Simulation summary

HSE06 hybrid DFT run on BaIrNiCu (space group R3m), (0001)-plane biaxial strain: +0.8% finished: electronic density of states near the Fermi level (within about 0.2 eV) = 0.275 states/eV per atom, E_strained − E_unstrained = 2.367 meV/atom, mean in-plane stress (negative in compression) = 2.263 GPa
r2SCAN meta-GGA run on PbSn (space group R-3m) finished: electronic density of states near the Fermi level (within about 0.2 eV) = 0.160 states/eV per atom
MS-B86bl run on HfMnAu4 (space group P4/mmm), under 16 GPa pressure finished: electronic density of states near the Fermi level (within about 0.2 eV) = 0.371 states/eV per atom, degree of spin polarisation around E_F = 18.68 %, maximum local spin moment = 3.998 Bohr magnetons
vdW-DF-cx run on Pd5Au2Cu (space group I4/mmm) (remark: doubtful) finished: electronic density of states near the Fermi level (within about 0.2 eV) = 0.925 states/eV per atom